Computed values

## SrPtO3 (Cmcm)
hybrid DFT (HSE06) results
atomic volume: 12.3 A^3/atom

## NaLiZnSe2 (P3m1)
WC results
atomic volume: 20.7 A^3/atom

## RbMgAsBrCl5 (P1)
DFT (LDA) results
atomic volume: 28.6 A^3/atom

## PbN3Cl (P2_1/m), +0.8% uniaxial strain along [001]
DFT (PBEsol) results
atomic volume: 16.7 A^3/atom